First-principles data

formula	symmetry	theory	remark	energy of mixing from CoSn2 and CoPb2 in the I4/mcm structure [meV/atom]
CoSnPb	No. 46	r²SCAN	doubtful: the cell and its end members may not have kept one structure	27.22